compound; space group; system; method; mean density of states in a window of roughly ±0.2 eV centred on EF [states/eV per atom]; spin polarisation in the vicinity of the Fermi level [%]; maximum spin magnetic moment on a single atom [μB]
(101) tetragonal intermetallic Mn2FeAl3 surface; P4/mmm; thickness t = 10.8 Å; v2-sregTM; 0.719; -48.87; 3.593